First-principles data

Formula	Symmetry	System	Method	Remark	¹⁷⁷Hf isotropic hyperfine parameter a_iso [MHz]	¹⁷⁷Hf dipolar HFC A_dip (A∥ = A_iso + 2A_dip) [MHz]
orthorhombic HfO2	No. 29	lanthanum substituting for hafnium, charge 0, spin 1/2, about C1 symmetry, nucleus: Hf with 7 O at 2.03 to 2.27 Å, 4.01 Å from the atom with the most spin	DD-PBE0 on HSE06 geometries	a lower, rearranged state exists; the electron may be partly the host's own; the isotropic part lacks core polarization	12.8	5.05